Computed values

We ran HSE06+D3 on ZnThN2 (space group R-3m) and found that its magnetization M is 0.00 μB/atom.

We ran r2SCAN meta-GGA on Ac2IF5 (space group P-3m1, #164) and found that its magnetization M is 0.00 μB/atom.

When Ba2BiAlO6 (space group Fm-3m, #225) is calculated with r2SCAN+rVV10, the magnetization M is 0.00 μB/atom.

We ran r2SCAN meta-GGA on BaCeN2 (space group R-3m) and found that its magnetization M is 0.00 μB/atom.

When SrAgSb (space group P4/nmm, #129) is calculated with r2SCAN+rVV10, the magnetization M is 0.00 μB/atom.

When melilite-type Sr2ZnSi2O7 is calculated with r2SCAN meta-GGA, the magnetization M is 0.00 μB/atom.

When vacancy-ordered double perovskite Rb2ZrI6 (space group Fm-3m) is calculated with r2SCAN+rVV10, the magnetization M is 0.00 μB/atom.

We ran r2SCAN+rVV10 on Hg2BeF6 (space group C2/c, #15) and found that its magnetization M is 0.00 μB/atom.

We ran r2SCAN meta-GGA on NiCuZn (space group C2/m, #12) and found that its magnetization M is 0.00 μB/atom.

We ran r2SCAN meta-GGA on rhombohedral LaOF (space group R-3m) and found that its magnetization M is 0.00 μB/atom.

When minrecordite (CaZn(CO3)2) is calculated with r2SCAN meta-GGA, the magnetization M is 0.00 μB/atom.

When SnAs2O7 (space group C2/c) is calculated with r2SCAN+rVV10, the magnetization M is 0.00 μB/atom.

We ran r2SCAN+rVV10 on Zr4P5Se3 (space group P4mm, #99) and found that its magnetization M is 0.00 μB/atom.

When LaNi2Ge2 (space group I4/mmm) is calculated with DFT (PBEsol), the magnetization M is 0.00 μB/atom.

We ran r2SCAN meta-GGA on HfAuGa (space group P-6m2, #187) and found that its magnetization M is 0.00 μB/atom.

When Y5Si3 (space group P63/mcm) is calculated with r2SCAN meta-GGA, the magnetization M is 0.00 μB/atom.

We ran r2SCAN meta-GGA on Sr2BeGe2O7 (space group P-421m, #113) and found that its magnetization M is 0.00 μB/atom.

When LaAu (space group Cmcm, #63) is calculated with r2SCAN meta-GGA, the magnetization M is 0.00 μB/atom.

When Ca3NdNi4 (space group P-6m2) is calculated with r2SCAN meta-GGA (remark: 4f moments left out; the magnetic order is undecided), the magnetization M is 0.00 μB/atom.

We ran r2SCAN meta-GGA on YZrV2Si2 (space group P4mm) (remark: the magnetic order is undecided) and found that its magnetization M is 0.10 μB/atom.

When K2CdP2O7 (space group P-421m, #113) is calculated with r2SCAN meta-GGA, the magnetization M is 0.00 μB/atom.

We ran r2SCAN meta-GGA on Mg4Cu3Bi4 (space group P-4m2) and found that its magnetization M is 0.00 μB/atom.

When LiMgTa4O12 (space group I41md, #109) is calculated with r2SCAN meta-GGA, the magnetization M is 0.00 μB/atom.

When PrNiP2 (space group I-4m2, #119) is calculated with r2SCAN meta-GGA (remark: 4f moments left out), the magnetization M is 0.00 μB/atom.